Calculated properties

| formula | space group | case | method | remark | defect formation energy [eV] |
|---|---|---|---|---|---|
| ordered Ga₀.₂₅Al₀.₇₅As | P3m1 | Va_Al⁰ center (site 6 of 6), 64-atom simulation cell, with respect to the elemental phases | HSE06 hybrid DFT | doubtful: it includes the strain energy of another functional's geometry | 4.69 |
| As₂Sc₇Te₂ | Imm2 | Teᵢ⁰ center, 33-atom simulation cell, with respect to the elemental phases | DFT (PBEsol) | - | 0.04 |